Task: estimate the r2SCAN+rVV10 result for the etch step (*O)3SiCl + HCl(g) → (*O)2SiCl2 + *OH (HCl breaking the Si-O back bond) on (101) face of low cristobalite (SiO2) bearing 4.9 Cl atoms per nm² (simulation box with 1.63 nm² in-plane area).
Answer: Si-Cl distance at the transition state (a bond that the reaction forms) 2.19 Å, O-H distance at the transition state (a bond that the reaction forms) 0.99 Å, Cl-H distance at the transition state (a bond that the reaction breaks) 2.03 Å and Si-O distance at the transition state (a bond that the reaction breaks) 2.00 Å

Task: estimate the r2SCAN+rVV10 result for the etch step (*Si)GeCl3 → *SiCl + GeCl2(g) (GeCl2 leaving; once the site has reacted with 2 HCl) on Si0.5Ge0.5(100)-(2×1), with one Cl on each dimer atom (at the Ge that starts bonded to Cl at 2.15, Cl at 2.15, Cl at 2.15 and Si at 2.43 Å, whose 2.15 Å bond breaks, whose 2.43 Å bond breaks, 1.22 nm² cell) (remark: includes the strain of a crowded layer; one random arrangement of the alloy).
Answer: Si-Cl distance at the transition state (a bond that the reaction forms) 2.24 Å, Ge-Cl distance at the transition state (a bond that the reaction breaks) 2.69 Å and Ge-Si distance at the transition state (a bond that the reaction breaks) 2.65 Å

Q: What does r2SCAN+rVV10 give for the etch step (*Ge)2(*GeCl)SiCl + Cl(g) → (*Ge)(*GeCl)SiCl2 + *Ge• (Cl• breaking the Si-Ge back bond, from the Si side; Ge in place of three of the site's Si neighbours) on silicon (100)-(2×1) with a single chlorine on each dimer atom (periodic surface cell, 1.18 nm² in area) (remark: its electronic state is in doubt; the saddle covers only part of the step; the saddle may be that of another motion)?
A: The Si-Cl distance at the transition state (a bond that the reaction forms) is 2.68 Å, the Si-Ge distance at the transition state (a bond that the reaction breaks) is 2.51 Å and the lower bound on the transition state's imaginary frequency is 182 cm-1.